Computed values

crystal, symmetry, system, functional, theoretical band gap [eV]
MnCoGa, I4mm, "(110) surface, 4.2 Å film", DFT-HSE06, 0.0
Hg3STe2, Cmc21, "(100) surface, 20.0 Å film", DFT (LDA), 0.3